We ran r2SCAN on InAl4N3As2 in R3m and found that its density of states within about 0.2 eV of the Fermi level is 0.093 states/eV per atom.